Calculated properties

At the optB88-vdW//rev-vdW-DF2 level, the dissociation of adsorbed SiHCl3 into adsorbed SiHCl2 and Cl on Rh(111) (remark: not checked against measurements) shows a reaction energy with each species adsorbed separately of -1.54 eV.

At the HSE06-D3(BJ)//r2SCAN+rVV10 with a CCSD(T) cluster correction level, the etch step (*O)2Si(CH3)2 + H2O(g) → (*O)2Si(CH3)(OH) + CH4(g) (H2O replacing CH3) on amorphous SiO2 with 4.1 Si-CH3 per nm² (at the Si that starts bonded to O at 1.64, O at 1.65, C at 1.84 and C at 1.85 Å, whose 1.85 Å bond breaks, 1.45 nm² cell) (remark: not checked against measurements; may include the release of crowding strain; one patch of a glass that a learned potential made; one site of one small amorphous model) shows an E(separated products) − E(separated reactants) of -1.19 eV and an adsorbed product complex energy with respect to the isolated reactants of -1.48 eV.

At the rev-vdW-DF2 level, OH* → H* + O* on the Si-terminated (011) facet of RhSi (MnP structure type, axes b < a < c) (remark: not checked against measurements) shows a reaction energy with each species adsorbed separately of 1.08 eV.

According to r2SCAN+rVV10, the reaction [C6H5S]* + Ru(tmm)(CO)3 → [C6H5S]Ru(tmm)(CO)2* + CO (Ru(tmm)(CO)3 = tricarbonyl(trimethylenemethane)ruthenium) at a full inhibitor layer of benzenethiol (bound by PhSH + NH2* → C6H5S* + NH3; 3.4 per nm²) on amorphous Si3N4 with 4.3 NH2 and 4.3 NH per nm² (1.16 nm² cell) (remark: not checked against measurements; its edge-sharing tetrahedra may be unusually reactive; one patch of a glass that a learned potential made; the slab has a lower form) has a ΔE_rxn (separated reactants → adsorbed products) of 2.04 eV and a ΔE, separated reactants → separated products of 2.13 eV.

At the RPBE//rev-vdW-DF2 level, the cleavage of adsorbed SiHF3 into adsorbed SiHF2 and one F adatom on the Si-terminated (021) face of TiSi2 in the C49 structure (lattice constants ordered a < c < b) (remark: not checked against measurements) shows a reaction energy with each species adsorbed separately of 0.05 eV.

According to r2SCAN+rVV10//rev-vdW-DF2, the reaction Mo(N(CH3)2)* → Mo(CH3NCH2)* + H* on Mo(111) (remark: this method puts whole depositions too far uphill) has a reaction energy with each species adsorbed separately of -0.10 eV.

At the rev-vdW-DF2 level, SiCl2I* → SiClI* + Cl* on the Si-terminated tetragonal MoSi2(112) surface (remark: not checked against measurements) shows a reaction energy with each species adsorbed separately of -0.39 eV.

According to rev-vdW-DF2, the reaction SiN(CH3)2* → N(CH3)2* + Si* on Si-terminated tetragonal WSi2(112) (remark: not checked against measurements) has a reaction energy with each species adsorbed separately of -0.41 eV.

At the RPBE//rev-vdW-DF2 level, the reaction Cu(hfac)* + H* → Cu* + Hhfac* on Cu(111) (Hhfac: hexafluoroacetylacetone (enol), hfac: hexafluoroacetylacetonate) (remark: this method puts whole depositions too far uphill) shows a reaction energy with each species adsorbed separately of 0.69 eV.

At the RPBE//rev-vdW-DF2 level, the reaction CH3C(C)CHC(CH3)CH2O* → CH3C(C)CHC(CH3)CHO* + H* on Ru(0001) (remark: not checked against measurements) shows a reaction energy with each species adsorbed separately of -0.29 eV.

According to r2SCAN+rVV10//rev-vdW-DF2, the reaction CH3CCH* → CH3CC* + H* on Al/Ni-terminated NiAl(110) precovered with 12.8 Al per nm² (0.94 nm² cell) (remark: not checked against measurements) has a reaction energy with each species adsorbed separately of 0.92 eV.

According to RPBE//rev-vdW-DF2, F atom transfer from adsorbed CF3C(O)CC(CF3)O to the Al-terminated θ-CuAl2(001) surface, leaving CF2C(O)CC(CF3)O* (remark: not checked against measurements) has a reaction energy with each species adsorbed separately of -1.48 eV.

At the optB88-vdW//rev-vdW-DF2 level, the dissociation of adsorbed CoF2 into adsorbed CoF and F on Co(0001) (remark: this method puts whole depositions too far uphill) shows a reaction energy with each species adsorbed separately of -0.01 eV.

At the rev-vdW-DF2//r2SCAN+rVV10 level, the reaction O-H* + Ru(EtCp)2 → O-Ru(EtCp)* + EtCpH (Ru(EtCp)2 = bis(ethylcyclopentadienyl)ruthenium) at a full inhibitor layer of acetylacetone (enol) (bound by Hacac + OH* → C5H7O2* + H2O; 3.6 per nm²), less one molecule per cell, on OH-terminated amorphous Al2O3 (7.2 OH nm⁻²) (simulation cell cross-section 1.11 nm²) (remark: not checked against measurements; one patch of a glass that a learned potential made; the separated products may be too high; the slab has a lower form) shows a ΔE, separated reactants → separated products of 2.70 eV.

At the rev-vdW-DF2//r2SCAN+rVV10 level, the reaction HfCp(OMe)3 → Hf(C5H5)(OMe)2* + OMe* (HfCp(OMe)3 = (cyclopentadienyl)trimethoxohafnium) on clean tungsten (110) surface (simulation cell cross-section 1.13 nm²) (remark: not checked against measurements) shows a ΔE_rxn (separated reactants → adsorbed products) of -3.39 eV.

At the rev-vdW-DF2 level, the reaction Co(tmeda)(C2H5)Cl* → Co(tmeda)(C2H4)Cl* + H* on Al/Co-terminated CoAl(110) (tmeda: tetramethylethylenediamine) (remark: this method puts whole depositions too far uphill; the program warned about an electronic state; a pose with a barely broken bond is lower) shows a reaction energy with each species adsorbed separately of -1.11 eV.

At the HSE06-D3(BJ)//r2SCAN+rVV10 level, the reaction Si-H* + Hf(MeCp)2Me2 → Si-Hf(MeCp)2Me* + CH4 (Hf(MeCp)2Me2 = dimethylbis(methylcyclopentadienyl)hafnium) on H/Si(100)-(2×1) at one H per dimer atom (simulation cell cross-section 1.18 nm²) (remark: not checked against measurements) shows a ΔE_rxn (separated reactants → adsorbed products) of -1.63 eV, a ΔE, separated reactants → separated products of -1.41 eV and an energy of desorption of the volatile product of 0.22 eV.

According to r2SCAN+rVV10//rev-vdW-DF2, the reaction AlH2(acac)* → AlH2* + acac* on Ir(111) (acac: acetylacetonate) (remark: this method puts whole depositions too far uphill; a bond is so stretched that an adsorbate may be little more than its pieces) has a reaction energy with each species adsorbed separately of 1.47 eV.

At the r2SCAN+rVV10//rev-vdW-DF2 level, the reaction SiCl3I* → SiCl3* + I* on Ni-terminated δ-Ni2Si(100) (axes b < a < c) (remark: not checked against measurements) shows a reaction energy with each species adsorbed separately of -1.72 eV.

According to optB88-vdW//rev-vdW-DF2, H loss from N(CH3)2* to give CH3NCH2* and H* on the Si-terminated (210) facet of TiSi (axis convention b < c < a) (remark: not checked against measurements) has a reaction energy with each species adsorbed separately of 0.20 eV.

According to optB88-vdW//r2SCAN+rVV10, the reaction O-H* + MoCl5 → O-MoCl4* + HCl at a full inhibitor layer of 3-hexyne (bound by hexyne + H* → C6H11*; 2.7 per nm²) on a-MoO3 with 4.1 OH/nm² (Mo native oxide model) (simulation cell cross-section 1.46 nm²) (remark: not checked against measurements; one patch of a glass that a learned potential made; the separated products may be too high) has a ΔE, separated reactants → separated products of 0.17 eV.

At the RPBE//rev-vdW-DF2 level, the reaction SiHCl3* → SiCl3* + H* on Ni(111) (remark: not checked against measurements) shows a reaction energy with each species adsorbed separately of -0.90 eV.

According to r2SCAN+rVV10, the reaction C (second layer) + Si (top layer) → C (top layer) + Si (second layer) (direct exchange between the top two layers; the two bonded atoms swap places directly, with no adatom or vacancy to help) on hydrogen-covered silicon (001)-2×1 surface with its in-plane lattice parameter changed by −1.5% (periodic surface cell, 2.29 nm²) (remark: not checked against measurements) has an energy of the products relative to the reactants of -0.32 eV.

According to rev-vdW-DF2, *CH3CH2CH3 → *CH3CH2CH2 + *H on TaSi2(10-12) (Si-terminated) (remark: not checked against measurements) has a reaction energy with each species adsorbed separately of -0.20 eV.